First-principles data

Compound & Space group & Theory & Wavenumber of the most intense infrared band [cm-1] \\
\hline
hexagonal PuCl$_3$ & P6$_3$/m, no. 176 & r²SCAN and HSE06 & 143 \\